Simulation summary

With PET-OMat-S+D3(BJ) (machine-learned potential), we obtain for OsBeSi (I4mm) (remark: without LO-TO splitting) a highest phonon wavenumber at q = 0 (without LO–TO splitting) of 580 cm⁻¹.